DFT results

When a defect pair of a Ti substitutional on Hf and interstitial H in hafnium zirconate (space group Pc, no. 7) (C1-symmetric defect in the -3 charge state, polar orthorhombic host with alternating hafnium and zirconium (001) planes) is calculated with RPBE at r2SCAN's lattice, the hydrogen–zirconium bond distance in the defect center is 1.958 angstrom.